First-principles data

- antiperovskite Fe3RhN in Pm-3m, no. 221, (100) facet: r2SCAN E_surf 1.85 J/m²